Calculated properties

Task: estimate the r²SCAN+rVV10 result for a free-standing (001) film of 6 cation layers cut from antipolar orthorhombic (Pbca) HfO2 (indexed on a 10.0 × 5.2 × 5.0 Å cell, bare, doped with 1 Si for Hf per 52 Å² cell, dopants in the middle layers) (remark: not checked against measurements).
Answer: average bond-vector distortion on doping, cation layer 1 from the surface, two-face average 0.04 Å, average bond-vector distortion on doping, cation layer 2 from the surface, two-face average 0.10 Å and average bond-vector distortion on doping, cation layer 3 from the surface, two-face average 0.20 Å

Task: estimate the r²SCAN+rVV10 result for a free-standing (100) film of 6 cation layers cut from polar orthorhombic (Pca21) ZrO2 (polar axis c, 1×2 cell, bare, doped with 2 Sc for Zr and 1 O vacancy per 51 Å² cell, dopants in the second cation layer) (remark: not checked against measurements; includes a move of the O vacancy to the surface).
Answer: average bond-vector change from doping in cation layer 1, counting from the doped side 0.57 Å, average bond-vector change from doping in cation layer 2, counting from the doped side 0.38 Å, average bond-vector change from doping in cation layer 3, counting from the doped side 0.12 Å, average bond-vector change from doping in cation layer 4, counting from the doped side 0.04 Å, average bond-vector change from doping in cation layer 5, counting from the doped side 0.02 Å and average bond-vector change from doping in cation layer 6, counting from the doped side 0.01 Å